Simulation summary

We ran r²SCAN+rVV10 on the reaction C4H12NOSi* + H2 → C4H13NOSi + H* at a full inhibitor layer of bis(dimethylamino)dimethylsilane (bound by SiMe2(NMe2)2 + H* → SiC4H12N* + C2H7N; 2.3 per nm²) on hydroxylated monoclinic ZrO2(-111), with 4.5 bridging OH per nm² (1.33 nm² cell) and found that its transition-state Bader charge of the reacting O atom is -1.48 e and its transition-state Bader charge of the reacting N atom is -1.45 e.